Calculated properties

Calculations on Mn5AgAs2 (space group Pmmn) with r2SCAN+rVV10 yield a N(E_F) of 0.46 per eV per atom.

Calculations on Cs10MnGa9O20(OH)4 (space group P1) with DD-RSH-CAM with spin-orbit coupling yield a computed bandgap difference (lowest direct − fundamental, DD-RSH-CAM) of 0.00 eV.

Calculations on ordered MgSe0.6S0.4 (space group C2/m) with r2SCAN+rVV10 yield an E_f of -1.55 eV atom⁻¹.

Calculations on Mn3SiSe5 (space group P-1) with r2SCAN+rVV10 yield a V/N of 21.6 Å³ per atom.